crystal  space group  theory  remark  highest zone-center phonon [cm⁻¹]
NaGeO6I  P312, no. 149  WC  without LO-TO splitting  663
Ti3Pd5  P4/mmm  DFT-r2SCAN  without LO-TO splitting  262